DFT results

ZrSrSi2O7 (space group P2_1/c), (100) slab by r²SCAN+rVV10 => ionization energy 6.79 eV
Sc4HfN4 (space group I4/m) by Meep, on r²SCAN => wire-grid extinction ratio at 248 nm 24.2 dB, wire-grid transmittance at 248 nm 48 %